DFT results

Li interstitial inside the layer of free-standing monolayer 2H-MoTe2 was studied in HSE06 hybrid DFT (remark: the carrier is lower when delocalised; the same atoms are lower as another defect; such values missed their lab check), where its (+1/0) defect level above the top of the valence band equals -0.17 eV, its donor ionization energy (+1/0) equals 1.74 eV and its position of the +1/0 defect transition level relative to E_vac equals -5.39 eV.

Ba on Si's site in zinc-blende GeSi (F-43m) was studied in HSE06 hybrid DFT (remark: not converged with the cell's size; a charge may not be stable), where its acceptor ionization energy (0/-1) equals 0.73 eV and its (0/-1) defect level below the bottom of the conduction band equals 0.36 eV.

Within G0W0 from r2SCAN + r2SCAN relaxation energies, interstitial Ag in α-quartz SiO2 (P3221) (remark: a lower state may be missing; less sure for a partly filled d or f shell; the host's gap may be too narrow; not converged with the cell's size; not checked against measurements) is found to have a (+1/-1) defect level above the top of the valence band of 7.23 eV.

Zn_C in carbon (Fd-3m) was studied in G0W0 from r2SCAN + r2SCAN relaxation energies (remark: an unsure finite-size correction; the host's gap may be too narrow; not converged with the cell's size; not checked against measurements), where its (-1/-2) defect level above the top of the valence band equals 3.31 eV.

Ti_Ge in rhombohedral germanium telluride was studied in r2SCAN+rVV10 with HSE06 band edges (remark: spin-orbit coupling matters here, and is left out; less sure for a partly filled d or f shell; a charge may not be stable; this method missed its lab check), where its (+2/+1) defect level above the top of the valence band equals 0.08 eV and its (+2/+1) defect level below the bottom of the conduction band equals 0.64 eV.

Within HSE06 hybrid DFT, free-standing single layer of BiOCl with one O atom missing (remark: one charge is never the lowest in HSE06 (negative U); such values missed their lab check) is found to have an acceptor ionization energy (0/-1) of 3.78 eV, a (0/-1) defect level below the bottom of the conduction band of -0.01 eV, a position of the 0/-1 defect transition level relative to E_vac of -4.40 eV, a (-1/-2) defect level above the top of the valence band of 3.33 eV, a (-1/-2) defect level below the bottom of the conduction band of 0.44 eV and a position of the -1/-2 defect transition level relative to E_vac of -4.85 eV.

Within HSE06 hybrid DFT, W_Si in 4H-silicon carbide (2a site, CN = 4 (C), d_avg = 1.88 Å) (remark: spin-orbit coupling matters here, and is left out; less sure for a partly filled d or f shell; a charge may not be stable; the host's gap may be too narrow) is found to have an acceptor ionization energy (0/-1) of 3.13 eV and a (0/-1) defect level below the bottom of the conduction band of 0.01 eV.

1T-PtS2 (monolayer, free-standing), defect: Sb adatom was studied in dielectric-dependent range-separated hybrid r2SCAN (remark: such values missed their lab check), where its (+1/0) defect level above the top of the valence band equals 1.16 eV, its donor ionization energy (+1/0) equals 2.00 eV, its position of the +1/0 defect transition level relative to E_vac equals -6.10 eV, its acceptor ionization energy (0/-1) equals 1.85 eV, its (0/-1) defect level below the bottom of the conduction band equals 1.31 eV and its position of the 0/-1 defect transition level relative to E_vac equals -5.42 eV.

Within rev-vdW-DF2, Ag adatom on free-standing monolayer phosphorene (remark: such values missed their lab check) is found to have a (+1/0) defect level above the top of the valence band of 0.25 eV, a donor ionization energy (+1/0) of 0.53 eV and a position of the +1/0 defect transition level relative to E_vac of -4.90 eV.

Within r2SCAN+rVV10 with spin–orbit coupling, C on S's site in free-standing monolayer 1T-HfS2 (remark: such values missed their lab check) is found to have a (+2/+1) defect level above the top of the valence band of -0.10 eV, a (+2/+1) defect level below the bottom of the conduction band of 1.66 eV and a position of the +2/+1 defect transition level relative to E_vac of -6.74 eV.

Within r2SCAN meta-GGA, H_i in ferroelectric orthorhombic hafnium oxide (spin-polarized, total moment 0 μB at charge state +1 and 1 μB at charge state 0) (remark: one charge is never the lowest (negative U); this method missed its lab check) is found to have a (+1/0) defect level above the top of the valence band of 4.60 eV and a donor ionization energy (+1/0) of 0.34 eV.

Within DD-RSH-CAM, Cl_N in silicon carbodiimide nitride (Aea2) (site 8b, first coordination shell 1 × C, average site–C distance 1.21 Å) is found to have a (+2/0) defect level above the top of the valence band of 1.31 eV and a (+2/0) defect level below the bottom of the conduction band of 6.16 eV.

Within DD-RSH-CAM, Ir_Y in cubic yttrium oxide (8a site, CN = 6 (O), d_avg = 2.28 Å) (remark: spin-orbit coupling matters here, and is left out; less sure for a partly filled d or f shell; the host's gap may be too wide) is found to have an acceptor ionization energy (0/-1) of 5.39 eV, a (0/-1) defect level below the bottom of the conduction band of 1.70 eV, a (-1/-2) defect level above the top of the valence band of 5.94 eV and a (-1/-2) defect level below the bottom of the conduction band of 1.14 eV.

V_S defect in a suspended 1T-SnS2 monolayer was studied in r2SCAN+rVV10 (remark: such values missed their lab check), where its acceptor ionization energy (0/-1) equals 2.19 eV, its (0/-1) defect level below the bottom of the conduction band equals -0.24 eV, its position of the 0/-1 defect transition level relative to E_vac equals -4.92 eV, its (-1/-2) defect level above the top of the valence band equals 2.67 eV, its (-1/-2) defect level below the bottom of the conduction band equals -0.72 eV and its position of the -1/-2 defect transition level relative to E_vac equals -4.44 eV.

Within r2SCAN+rVV10 with HSE06 band edges, Fe_i in zincblende indium antimonide (F-43m) (remark: an unsure finite-size correction; a lower state may be missing; spin-orbit coupling matters here, and is left out; less sure for a partly filled d or f shell; a charge may not be stable; this method missed its lab check) is found to have a (+2/+1) defect level above the top of the valence band of 0.03 eV and a (+2/+1) defect level below the bottom of the conduction band of 0.33 eV.

Within r2SCAN with HSE06 band edges, Re_Si in β-silicon nitride (remark: spin-orbit coupling matters here, and is left out; less sure for a partly filled d or f shell; an unsure finite-size correction; the host's gap may be too narrow) is found to have a (-1/-3) defect level above the top of the valence band of 4.53 eV, a (-1/-3) defect level below the bottom of the conduction band of 1.24 eV, a (-3/-4) defect level above the top of the valence band of 4.80 eV and a (-3/-4) defect level below the bottom of the conduction band of 0.97 eV.